| Compound | Space group | Case | Functional | Elastic stiffness coefficient c<sub>44</sub> [GPa] | ν<sub>VRH</sub> | Isotropic aggregate V<sub>P</sub> [km s⁻¹] | Polycrystalline transverse sound velocity [km s⁻¹] | Debye temperature Θ<sub>D</sub> from the average sound velocity [K] |
|---|---|---|---|---|---|---|---|---|
| Pd3Al | Pm-3m | on the lattice of Pd3Sn | DFT (r2SCAN) | 54.69 | 0.345 | 4.128 | 2.010 | 266.3 |